First-principles data

ScSeBr (P2₁/m) was studied in derived from a calculation of effective masses (r²SCAN on HSE06+D3's structure, without spin-orbit coupling), where its mean hole mass within the layers in r2SCAN equals 2.27 mₑ. SiAsH (Pnma) was studied in derived from a calculation of effective masses (r²SCAN on HSE06+D3's structure, without spin-orbit coupling), where its mean hole mass within the layers in r2SCAN equals 1.38 mₑ. Within derived from a calculation of effective masses (r²SCAN on HSE06+D3's structure, without spin-orbit coupling), WMo₂Te₆ (R3m) is found to have a mean hole mass within the layers in r2SCAN of 1.44 mₑ. CuZnSeBr (Pmmn) was studied in derived from a calculation of effective masses (r²SCAN on HSE06+D3's structure, without spin-orbit coupling), where its mean hole mass within the layers in r2SCAN equals 0.66 mₑ. hafnium diselenide (R3̄m) was studied in derived from a calculation of effective masses (r²SCAN on HSE06+D3's structure, without spin-orbit coupling), where its mean hole mass within the layers in r2SCAN equals 0.51 mₑ. Within derived from a calculation of effective masses (r²SCAN on HSE06+D3's structure, without spin-orbit coupling), Bi₂S₂IBr (Pmm2) is found to have a mean hole mass within the layers in r2SCAN of 0.63 mₑ. Within derived from a calculation of effective masses (r²SCAN on HSE06+D3's structure, without spin-orbit coupling), HfGeTe₄ (Cmc2₁) is found to have a mean hole mass within the layers in r2SCAN of 0.46 mₑ.